ScHfN2 [R-3m], neutral Hf vacancy, 28-atom cell by r²SCAN -> average outward relaxation of the first-neighbor shell around the defect 0.148 Å, largest host-atom relaxation distance 0.154 Å